Simulation summary

HSE06 run on rhombohedral In1 Mg6 Se7 Te7 Zn7 in R3, carriers: electrons finished: minimum direct CB1–CB2 splitting near the conduction band bottom (HSE06, SOC neglected, up to 5 eV) = 0.76 eV